Simulation summary

According to BEEF-vdW, Ni2CoCu5Al8 intermetallic (space group Amm2) (remark: doubtful: it includes the strain energy of another functional's geometry) has a mixing enthalpy with respect to Cmmm NiCu3Al4 and Cmmm NiCo3Al4 of -18.03 meV per atom.